KVO₃ (potassium vanadium oxide) (Pbcm), (010) facet by r²SCAN+rVV10 → surface energy σ 0.44 J m-2
NaPF₆ (110) surface (Fm3̄m) by r2SCAN → surface energy σ 0.22 J m-2
HfNbMn₃Ga intermetallic (P6₃mc), (101̄0) facet by r2SCAN → surface energy σ 2.19 J m-2
NaTlBr₄ (sodium thallium bromide) (P2₁/c), (100) facet by r²SCAN+rVV10 → surface energy σ 0.18 J m-2
ordered AlSb₀.₅As₀.₅ (211) surface (I4̄2d) by r2SCAN → surface energy σ 0.82 J m-2
NbMnSi (niobium manganese silicide) (Pnma), (112) facet by r2SCAN → surface energy σ 2.34 J m-2
perovskite YGaO3 (Pnma), (100) surface by r2SCAN → surface energy σ 1.43 J m-2
Ti4Mn2InSn (P-4m2), (112) surface by r2SCAN → surface energy σ 1.43 J m-2
ZrTi2Mn3 (R3m), (10-14) surface by r2SCAN → surface energy σ 1.89 J m-2
Rb₂HgP (rubidium mercury phosphide) (R3̄m), (0001) facet by r2SCAN → surface energy σ 0.19 J m-2
GaVO2 (R-3m), (0001) surface by r2SCAN → surface energy σ 0.53 J m-2
GaTi₂SbO₈ (011) surface (P2₁/c) by r2SCAN → surface energy σ 1.24 J m-2